Simulation summary

compound, symmetry, functional, highest polar longitudinal frequency [cm-1]
beryllium selenide, P42/mnm, r2SCAN, 610
thortveitite-type manganese(II) pyrophosphate, C2/m, PBEsol+U, 1183